First-principles data

r2SCAN+D3(BJ) gives GeS$_{2}$ (space group Ibam) (on the lattice of SiS2) a wavenumber of the lowest-lying optical phonon at the Brillouin zone centre (negative if imaginary) of 93.10 1/cm.
SevenNet-l3i5 (machine-learned potential) gives Co$_{2}$Ni$_{2}$Si$_{3}$V (space group Pm) a wavenumber of the lowest-lying optical phonon at the Brillouin zone centre (negative if imaginary) of 82.02 1/cm.